DFT results

With PBEsol, we obtain for the (010) surface of Si3Ge2Sn [Cm] (8.0 Å film, hydrogen-capped) an ionisation energy of 4.54 eV.

Calculations on a (100)-oriented CuAsTe3 surface [No. 36] (8.5 Å thick layer) with HSE06 yield an ionisation energy of 5.00 eV.

Calculations on phosphorus substituting for selenium (next to 1 Mn and 2 Pt) in a sheet of MnPt2Se6 (1-in-18 replacement) with r2SCAN+rVV10 (remark: doubtful) yield an ionisation energy of 5.65 eV.

Calculations on the (001) surface of SiGe [P4122] (9.7 Å film, hydrogen-capped) with HSE06 yield an ionisation energy of 5.29 eV.

With PBEsol, we obtain for a (010)-oriented Sn3Ge2Si surface [No. 8] (H-passivated thin film, t = 6.4 Å) an ionisation energy of 4.69 eV.

With PBEsol+D3, we obtain for a sheet of ordered In0.5Ga0.5Se [No. 12] (2-layer-thick film) an ionisation energy of 5.41 eV.

Calculations on a (100) film of Pb4CdTe5 (thickness ≈ 8 Å, indexed as {322} in the underlying cubic cell) with PBEsol yield an ionisation energy of 4.59 eV.

As measured, HgS (phase not stated) has an ionisation energy of 5.9 eV (photoelectric threshold). With r2SCAN-L, we obtain for a (101)-oriented HgS surface [No. 136] (14.4 Å thick layer) an ionisation energy of 5.84 eV.

Calculations on a (010)-oriented ordered Hg0.4Zn0.6S0.4Te0.6 surface [No. 44] (8.5 Å thick layer) with AM05 yield an ionisation energy of 4.75 eV.

Calculations on a (001)-oriented tetragonal KBH4 surface (13.0 Å thick layer) with PBEsol+D3(BJ) yield an ionisation energy of 6.59 eV.

With r2SCAN+D3(BJ)-ATM, we obtain for a sheet of HfSn4S9Se [No. 8] (2-layer-thick film) an ionisation energy of 6.51 eV.

Calculations on a (11-20)-oriented ordered In0.75Ga0.25P0.25As0.75 surface [No. 156] (4.2 Å thick layer) with r2SCAN+D4 yield an ionisation energy of 5.67 eV.